Computed values

| formula | space group | system | theory | result |
|---|---|---|---|---|
| Pt<sub>2</sub>Cu<sub>5</sub>Ge (platinum copper germanide) | No. 55 | Ag<sub>Pt</sub> defect, 1 in 8 | HSE06 | substitution energy 1.42 eV |
| ordered SrS<sub>0.2</sub>Se<sub>0.8</sub> | No. 139 | (100) surface, 8.7 Å film | r2SCAN | calculated energy gap 2.44 eV |